Simulation summary

[r²SCAN+rVV10] Pt3P2S8 (P-3m1): layer exfoliation energy = 22.6 meV/Å², exfoliation energy per atom = 73 meV per atom, monolayer IP = 6.35 eV, monolayer electron affinity χ = 4.14 eV
[r²SCAN+rVV10] Ba6PN (C2/m): layer exfoliation energy = 38.7 meV/Å², exfoliation energy per atom = 255 meV per atom, monolayer density of states at the Fermi level = 0.46 per eV per atom, monolayer work function = 2.45 eV, net magnetic moment of the monolayer = 1.93 μB per formula unit
[r²SCAN+rVV10] Co2SbTe2 (P63/mmc): layer exfoliation energy = 35.0 meV/Å², exfoliation energy per atom = 87 meV per atom, monolayer density of states at the Fermi level = 0.49 per eV per atom, monolayer work function = 5.01 eV, layer thickness between outermost atomic planes = 5.34 Å
[r²SCAN+rVV10] TiSeS (P21/m): layer exfoliation energy = 20.5 meV/Å², exfoliation energy per atom = 71 meV per atom, exfoliation energy from a more stable stacking = 21.2 meV/Å², monolayer density of states at the Fermi level = 0.08 per eV per atom, valence–conduction band overlap in the monolayer = 0.09 eV
[r²SCAN+rVV10] LiAuI4 (P21/c): layer exfoliation energy = 15.2 meV/Å², exfoliation energy per atom = 78 meV per atom, monolayer IP = 6.43 eV
[r²SCAN+rVV10] BiSb3Te3S3 (Cm): layer exfoliation energy = 16.9 meV/Å², exfoliation energy per atom = 50 meV per atom, exfoliation energy from a more stable stacking = 18.4 meV/Å²
[r²SCAN+rVV10] Cu2TeBr8 (C2/m): layer exfoliation energy = 10.9 meV/Å², exfoliation energy per atom = 67 meV per atom, monolayer IP = 6.43 eV
[r²SCAN+rVV10] C14H16MnN2O6 (P21/c): layer exfoliation energy = 21.5 meV/Å², exfoliation energy per atom = 35 meV per atom, interlayer binding energy without relaxation of the isolated layer = 30.3 meV/Å², monolayer IP = 3.61 eV